First-principles data

HSE12 predicts that Hf2Nb16C15 (space group P1) (close pair) has a density of states N(E) averaged over approximately EF ± 0.4 eV of 0.240 states/eV per atom.
DFT (r2SCAN) predicts that a (100) slab of sodium lithium chromium oxide NaLi2CrO4 (space group I-42m) (5.0 Å thick film) has a net spin moment of 0.12 Bohr magnetons per atom.